Computed values

Task: estimate the transition-state theory on RPBE//r2SCAN+rVV10 result for the etch step (*O)2SiF2 + ClF3(g) → (*O)SiF3 + *OClF2 (ClF3 breaking the Si-O back bond; once the site has reacted with 1 HF) on a-SiO2 (4.1 F/nm²) (Si center, neighbors before reaction F (1.56 Å), F (1.57 Å), O (1.60 Å) and O (1.60 Å), scission of the 1.60 Å bond, 1.45 nm² cell) (remark: r2SCAN+rVV10 missed its lab check on barriers; a lower path may exist; one patch of a glass that a learned potential made; one site of one small amorphous model; the surface is metastable, as it has a lower form).
Answer: base-10 logarithm of the reaction rate in s⁻¹ per unoccupied site, starting from the gaseous reactant at 1 Torr and 25 °C -21.0, base-10 logarithm of the reaction rate in s⁻¹ per unoccupied site, starting from the gaseous reactant at 1 Torr and 250 °C -11.9 and base-10 logarithm of the reaction rate in s⁻¹ per unoccupied site, starting from the gaseous reactant at 1 Torr and 600 °C -6.8

Task: estimate the HSE06 result for a single H trapped at an O vacancy in amorphous In–Ti–O with an In:Ti cation ratio of 5:1 (Fermi level at the CBM, ½O2 and ½H2 as reference states, averaged over 3 sites with 2 In and 1 Ti as nearest neighbors) (remark: a learned potential made the glass; not checked against measurements; single trapped electrons weren't searched, and may be lower in hybrids).
Answer: E^f (q = +1) 3.00 eV

Q: What does r2SCAN+rVV10 give for a substrate-free Hf0.5Zr0.5O2 film 6 cation layers thick, cut parallel to the (100) plane of the antipolar Pbca crystal (top and bottom each with 1 replacement(s) of one O by 2 Cl per 27 Å² cell, alternating atomic layers of Hf and Zr, (hkl) in the 10.0 × 5.2 × 5.1 Å setting) (remark: not checked against measurements; the k-mesh can miss a band edge)?
A: The energy from the valence band maximum to the vacuum level (average of both surfaces) is 7.76 eV, the mean electron affinity of the two faces is 4.41 eV and the calculated energy gap (counting any surface states) is 3.35 eV.

Task: estimate the ωB97M-V/C-PCM//B3LYP-D4 result for H2PO4⁻-mediated aqueous-phase cleavage of the Si-O bond at Si(OH)2-O in the ring Si(OH)2O(SiH2O)4, standing for SiO2 (microsolvated by 3 extra waters, 1 mol/L etchant, associative route, not the most favorable path found) (remark: this method missed its lab check).
Answer: activation free energy at 25 °C (largest rise from the reactants or any earlier minimum) 73.6 kJ/mol

Task: estimate the ωB97M-V/C-PCM//B3LYP-D4 result for the aqueous oxidation of the Ga-As bond of Ga(OH)2(H2O)-AsH2 (a cluster model of GaAs) by HO2⁻ (3 further explicit waters, etchant at 1 mol/L, multistep oxidation) (remark: this method missed its lab check; probably too high, as this functional overestimates saddles with a long O-O bond; includes the metal's uptake of water; the metal may hold too few waters).
Answer: G(TS1) − G(separated reactants) for As–O formation and O–O scission at 25 °C 42.6 kJ/mol

Task: estimate the r2SCAN+rVV10 result for the reaction Al(acac)2* + F* + Sn(acac)2(g) → Al(acac)3* + SnF(acac)(g) at a top Al atom (originally bonded to 6 F) on α-AlF3(01-12), six-coordinated site (lateral cell area of 1.92 nm²) (remark: not checked against measurements; a state may be metastable; crowded by its periodic images).
Answer: reaction energy of the ligand's uptake 0.64 eV

Task: estimate the r2SCAN result for dissolved Hf in Nb2N in P-31m (rich limits set by the pure elements or spontaneous vacancies, ignoring other compounds) (remark: this method missed its lab check).
Answer: equilibrium activation energy Q for diffusion via Nb vacancies in the Nb-rich limit, measured from its lowest-energy site 6.06 eV and N-rich equilibrium activation enthalpy of diffusion via V_Nb, with its most stable site as the zero of energy 4.48 eV

Q: What does r2SCAN+rVV10 give for the etch step NF3(g) → F (on 2 Zn) + NF2 (on 1 O) (NF3 breaking its N-F bond) on bare amorphous InGaZnO4 (1.16 nm² cell) (remark: one patch of a glass that a learned potential made; so low a frequency is only rough)?
A: The lower bound on the wavenumber of the unstable (imaginary) mode at the TS is 105 cm⁻¹.